According to r²SCAN+rVV10, Y4ZrSb5 in I4/m has a G of 43.7 GPa, a Young's modulus E of 109 GPa, a Poisson's ratio (μ) of 0.25, a density of 6.19 g/cm3, a bulk modulus under hydrostatic loading of 72.3 GPa and a universal anisotropic index of 1.3.
According to r²SCAN, HfIrAuZn in I-4m2, no. 119 has an average volume per atom of 16.1 Å3/atom.
At the r²SCAN+U level, Ca3Mn3(AsO4)4 in P21/c, no. 14 shows an energy above the ground-state hull of 5 meV atom⁻¹ and a density of 3.84 g/cm3.
According to r²SCAN, Sc3NiIn in P63/mmc, no. 194 has an enthalpy of formation of -0.38 eV/atom.
According to r²SCAN, Rb2(AsF6)Br in C2/m, no. 12 has a computed Eg^dir of 3.58 eV.
At the r²SCAN level, Sc2Ru5GeSi2 in P4/mbm, no. 127 shows an interband ε2 at 0.5 eV of 28, an interband ε2 at 0.75 eV of 11, an interband ε2 at 1 eV of 8.0, an interband ε2 at 1.25 eV of 9.8, an interband ε2 at 1.5 eV of 15 and an interband ε2 at 2 eV of 15.
According to r²SCAN+U, BiMg2MnO6 in Cmcm, no. 63 has an absolute value of the nuclear quadrupole coupling constant of magnesium of 8.15 MHz, a highest Mg NQR frequency of 2.36 MHz, a manganese electric field gradient (Vzz) of -0.72 ×10²¹ V/m², a Mn-site field-gradient asymmetry parameter of 0.38, an absolute value of the nuclear quadrupole coupling constant of manganese of 5.78 MHz and a highest Mn NQR frequency of 1.69 MHz.
According to r²SCAN, ZnIn2SnP4 in I-42m, no. 121 has a Pugh's ductility index (B/G) of 1.85, a longitudinal wave velocity of 5.13 km/s, a shear wave velocity of 2.88 km/s, a mean sound speed of 3.20 km/s, a ΘD of 330 K and a minimum lattice thermal conductivity κ_min of 0.72 W/mK.